DFT results

Within RPBE ΔSCF on r²SCAN+rVV10 geometries, an N atom (bonded to H and 2 C, and to Ru of the surface) of intact adsorbed HNEt2 on adsorbate-free Ru (0001) facet (coverage 0.99 per nm²) (remark: its lab check passed, but had no case like this) is found to have a core-level N 1s binding energy (from the Fermi level, calibrated to one measured line) of 399.64 eV.
Within HSE06 ΔSCF on r²SCAN+rVV10 geometries, an N atom (in NH; bonded to H, and to 2 Ge of the surface) of reacted NH (inserted into a surface Ge-Ge bond) on clean Ge(100)-p(2×2) surface with asymmetric dimers (coverage 0.78 per nm²) (remark: other products may be lower) is found to have a core-level N 1s binding energy (from the vacuum level of the adsorbate-free surface, calibrated to one measured line) of 401.84 eV.
Within PBEsol ΔSCF on r²SCAN+rVV10 geometries, an N atom (bonded to 2 H and N, and to Hf of the surface; one of 2 alike) of intact adsorbed N2H4 on am-HfO₂ with a surface F concentration of 6.7 at./nm² (coverage 0.84 per nm²) (remark: its lab check passed, but had no case like this; one small patch, and a learned potential made the glass; the surface is metastable, as it has a lower form; a bond of the surface opens) is found to have a core-level N 1s binding energy (from the vacuum level of the adsorbate-free surface, calibrated to one measured line) of 407.41 eV.
Within HSE06 ΔSCF on r²SCAN+rVV10 geometries, an N atom (in C4H13N2Si; bonded to 2 C and Si) of the adsorbed product of the step O-H* + SiH(NMe2)3 → O-SiH(NMe2)2* + HNMe2 on hydroxylated anatase TiO₂ (001) facet with 4.7 singly coordinated OH groups per nm² (coverage 0.78 per nm²) (remark: its lab check passed, but had no case like this; the real surface's full reconstruction is left out; the product may have lower forms) is found to have a core-level N 1s binding energy (from the vacuum level of the adsorbate-free surface, calibrated to one measured line) of 403.94 eV.
Within HSE06 ΔSCF on r²SCAN+rVV10 geometries, a surface N atom (bonded to 2 H, and to C of the adsorbate; 0.4 Å above the adsorbate-free surface's top heavy atom) beside reacted CO (turned into CH2NO (with NH2 from the slab, on Si)) on amorphous Si₂N₂O surface bearing 1.7 NH₂, 3.4 OH and 3.4 NH nm⁻² (coverage 0.85 per nm²) (remark: its lab check passed, but had no case like this; one small patch, and a learned potential made the glass; the surface is metastable, as it has a lower form; other products may be lower) is found to have a core-level N 1s binding energy (from the vacuum level of the adsorbate-free surface, calibrated to one measured line) of 404.91 eV and a core-level N 1s binding-energy shift (relative to the substrate's own line) of 2.65 eV.
A surface N atom (bonded to 2 H, and to C of the adsorbate; accepting an H bond from N, donating an H bond to N; 0.9 Å above the adsorbate-free surface's top heavy atom) beside reacted CO (turned into CH2NO (with NH2 from the slab, on Ga)) on GaN (101̄0) face with all top gallium sites singly occupied by NH₂ and all top nitrogen sites singly occupied by hydrogen (coverage 1.01 per nm²) was studied in PBEsol ΔSCF on r²SCAN+rVV10 geometries (remark: its lab check passed, but had no case like this; other products may be lower), where its core-level N 1s binding energy (from the vacuum level of the adsorbate-free surface, calibrated to one measured line) equals 403.68 eV and its core-level N 1s binding-energy shift (relative to the substrate's own line) equals 2.44 eV.
Within PBEsol ΔSCF on r²SCAN+rVV10 geometries, a surface N atom (bonded to 3 Si; 2.0 Å below the adsorbate-free surface's top heavy atom; N-Si 1.72 to 1.75 Å) beside reacted WF6 (split into F4W (on N) and 2 × F (on Si)) on β-Si₃N₄ (101̄0) surface without adsorbates (coverage 0.76 per nm²) (remark: its lab check passed, but had no case like this; other products may be lower) is found to have a core-level N 1s binding energy (from the vacuum level of the adsorbate-free surface, calibrated to one measured line) of 402.89 eV and a core-level N 1s binding-energy shift (relative to the substrate's own line) of -0.77 eV.
Within HSE06 ΔSCF on r²SCAN+rVV10 geometries, an N atom (in C8H24N4Ta; bonded to 2 C and Ta, and to Zn of the surface) of the adsorbed product of the step O-H* + Ta(NMe2)5 → O-Ta(NMe2)4* + HNMe2 on hydroxylated wurtzite ZnO(0001), with 5.6 bridging OH per nm² (coverage 0.92 per nm²) (remark: its lab check passed, but had no case like this; the slab has an unscreened polarization field; the slab's own field lowers the top's lines by roughly 0.2 eV against the substrate's; the product may have lower forms) is found to have a core-level N 1s binding energy (from the vacuum level of the adsorbate-free surface, calibrated to one measured line) of 400.92 eV.
Within r²SCAN ΔSCF on r²SCAN+rVV10 geometries, an N atom (in a molecule with no bond to the surface; bonded to 2 C and Sn; accepting an H bond from O) of intact adsorbed Sn(NMe2)4 on α-cristobalite SiO₂(101) surface with 2.4 OSi(CH3)3 and 2.4 OH groups per nm² (coverage 0.61 per nm²) (remark: its lab check passed, but had no case like this; one of several forms of this termination; at best metastable, as a reacted form is lower) is found to have a core-level N 1s binding energy (from the vacuum level of the adsorbate-free surface, calibrated to one measured line) of 403.32 eV.
An N atom (bonded to 2 C and Hf; one of 2 alike) of intact adsorbed Hf(NEtMe)4 on adsorbate-free Ir (111) facet (coverage 0.63 per nm²) was studied in r²SCAN ΔSCF on r²SCAN+rVV10 geometries (remark: its lab check passed, but had no case like this), where its core-level N 1s binding energy (from the Fermi level, calibrated to one measured line) equals 397.22 eV.
Within HSE06 ΔSCF on r²SCAN+rVV10 geometries, an N atom (in C6H19N3OTa; bonded to 2 C and Ta; accepting an H bond from O; one of 2 alike) of the adsorbed product of the step O-Ta(NMe2)4* + H2O → O-Ta(NMe2)3(OH)* + HNMe2 (earlier: Ta(NMe2)5 binds at O-H and loses NMe2 as HNMe2) on hydroxylated hexagonal La₂O₃(0001) with a surface OH concentration of 10.0 × 10¹⁴ cm⁻² (coverage 0.83 per nm²) (remark: its lab check passed, but had no case like this; one of several forms of this termination; the surface is metastable, as it has a lower form; the product may have lower forms; a little less sure, as it converged slowly) is found to have a core-level N 1s binding energy (from the vacuum level of the adsorbate-free surface, calibrated to one measured line) of 401.42 eV.
Within RPBE ΔSCF on r²SCAN+rVV10 geometries, an N atom (bonded to 2 C and Si, and to Mo of the surface) of intact adsorbed SiH3(NMe2) on bare Mo(110) (coverage 0.89 per nm²) (remark: its lab check passed, but had no case like this; at best metastable, as a reacted form is lower) is found to have a core-level N 1s binding energy (from the Fermi level, calibrated to one measured line) of 398.88 eV.
A surface N atom (bonded to 3 Ti, and to C of the adsorbate; 0.2 Å above the adsorbate-free surface's top heavy atom) beside intact adsorbed CO on (111) surface of TiN with a full NH overlayer where the next nitrogen layer would lie (coverage 1.08 per nm²) was studied in PBEsol ΔSCF on r²SCAN+rVV10 geometries (remark: its lab check passed, but had no case like this; an idealized termination; a bond of the surface opens), where its core-level N 1s binding energy (from the Fermi level, calibrated to one measured line) equals 399.29 eV and its core-level N 1s binding-energy shift (relative to the substrate's own line) equals 1.86 eV.
A surface N atom (bonded to Al, and to C of the adsorbate; 0.2 Å below the adsorbate-free surface's top heavy atom) beside reacted CF2 (split into C (on Al and N) and 2 × F (on Al)) on F-covered AlN(0001) (3 F per 4 topmost Al) (coverage 1.00 per nm²) was studied in r²SCAN ΔSCF on r²SCAN+rVV10 geometries (remark: its lab check passed, but had no case like this; the slab has an unscreened polarization field; the slab's own field lowers the top's lines by roughly 0.55 eV against the substrate's; other products may be lower), where its core-level N 1s binding energy (from the vacuum level of the adsorbate-free surface, calibrated to one measured line) equals 406.15 eV, its core-level N 1s binding-energy shift (relative to the substrate's own line) equals 2.82 eV and its initial-state part of the N 1s shift (relative to the substrate's own line) equals 1.85 eV.
An N atom (bonded to 2 C and Zr, and to Ta of the surface; N-C 1.47 to 1.48 Å, N-Zr 2.18 Å, N-surface Ta 2.34 Å) of intact adsorbed Zr(NEtMe)4 on clean, distorted cubic TaN(100) surface (coverage 0.65 per nm²) was studied in RPBE ΔSCF on r²SCAN+rVV10 geometries (remark: its lab check passed, but had no case like this; the thin slab distorts; the surface is metastable, as it has a lower form; the slab is probably too thin, so it may be 0.4 eV off; the hole is probably overscreened in this small cell), where its core-level N 1s binding energy (from the Fermi level, calibrated to one measured line) equals 399.50 eV and its core-level N 1s binding-energy shift (relative to the substrate's own line) equals 1.05 eV.
Within PBEsol ΔSCF on r²SCAN+rVV10 geometries, an N atom (in C11H24N3Zr; bonded to 2 C and Zr; accepting an H bond from O; one of 2 alike) of reacted ZrCp(NMe2)3 (turned into C11H24N3Zr (with H from the slab, on O)) on amorphous Al₂O₃ bearing 7.2 OH groups per square nanometer (coverage 0.45 per nm²) (remark: its lab check passed, but had no case like this; one small patch, and a learned potential made the glass; the surface is metastable, as it has a lower form; other products may be lower) is found to have a core-level N 1s binding energy (from the vacuum level of the adsorbate-free surface, calibrated to one measured line) of 403.10 eV.
An N atom (bonded to 2 C and Hf; one of 2 alike) of intact adsorbed Hf(NMe2)4 on adsorbate-free Pd (111) facet (coverage 0.95 per nm²) was studied in PBEsol ΔSCF on r²SCAN+rVV10 geometries (remark: its lab check passed, but had no case like this), where its core-level N 1s binding energy (from the Fermi level, calibrated to one measured line) equals 397.65 eV.
Within r²SCAN ΔSCF on r²SCAN+rVV10 geometries, an N atom (bonded to 2 C and Ta) of intact adsorbed Ta(NtBu)(NEt2)3 on bare C54-phase TiSi₂(001) (coverage 0.64 per nm²) (remark: its lab check passed, but had no case like this; the thin slab distorts; the surface is metastable, as it has a lower form; partly dissociated, with a bond stretched by over 18%; at best metastable, as a reacted form is lower; a bond of the surface opens; a charge-transfer final state, so the main line may lie higher) is found to have a core-level N 1s binding energy (from the Fermi level, calibrated to one measured line) of 397.97 eV.
An N atom (bonded to O and Co) of intact adsorbed Co(CO)3(NO) on adsorbate-free Rh (111) facet (coverage 1.01 per nm²) was studied in PBEsol ΔSCF on r²SCAN+rVV10 geometries (remark: its lab check passed, but had no case like this; at best metastable, as a reacted form is lower), where its core-level N 1s binding energy (from the Fermi level, calibrated to one measured line) equals 400.46 eV.
Within HSE06 ΔSCF on r²SCAN+rVV10 geometries, an N atom (in C4H12NSi; bonded to 2 C and Si; accepting an H bond from O) of the adsorbed product of the step O-H* + SiH2(NEt2)2 → O-SiH2(NEt2)* + HNEt2 on Si(100)-2×1 surface saturated with H–Si–Si–OH dimers, all oriented the same way within a row (coverage 0.85 per nm²) (remark: its lab check passed, but had no case like this; the surface is metastable, as it has a lower form; the product may have lower forms) is found to have a core-level N 1s binding energy (from the vacuum level of the adsorbate-free surface, calibrated to one measured line) of 403.50 eV.
Within PBEsol ΔSCF on r²SCAN+rVV10 geometries, an N atom (bonded to O and Co, and to 2 Cu of the surface) of intact adsorbed Co(CO)3(NO) on adsorbate-free Cu (111) facet (coverage 1.14 per nm²) (remark: its lab check passed, but had no case like this) is found to have a core-level N 1s binding energy (from the Fermi level, calibrated to one measured line) of 398.74 eV.
Within PBEsol ΔSCF on r²SCAN+rVV10 geometries, an N atom (bonded to 2 C and In; accepting an H bond from O) of intact adsorbed In(NMe2)3 on amorphous InGaZnO₄ bearing 6.9 OH groups per square nanometer (coverage 0.86 per nm²) (remark: its lab check passed, but had no case like this; one small patch, and a learned potential made the glass; the surface is metastable, as it has a lower form) is found to have a core-level N 1s binding energy (from the vacuum level of the adsorbate-free surface, calibrated to one measured line) of 403.61 eV.
Within PBEsol ΔSCF on r²SCAN+rVV10 geometries, an N atom (in C5H16NSi, which has no bond to the surface; bonded to H, 2 C and Si; donating an H bond to O) of reacted SiMe3(NMe2) (turned into C5H16NSi (with H from the slab, with no bond to the surface)) on amorphous Ta₂O₅ bearing 4.7 OH groups per square nanometer (coverage 0.79 per nm²) (remark: its lab check passed, but had no case like this; one small patch, and a learned potential made the glass; the surface is metastable, as it has a lower form; other products may be lower) is found to have a core-level N 1s binding energy (from the vacuum level of the adsorbate-free surface, calibrated to one measured line) of 405.85 eV.
An N atom (bonded to 3 H, and to Co of the surface) of intact adsorbed NH3 on adsorbate-free Co (0001) facet (coverage 1.19 per nm²) was studied in PBEsol ΔSCF on r²SCAN+rVV10 geometries, where its core-level N 1s binding energy (from the Fermi level, calibrated to one measured line) equals 399.93 eV.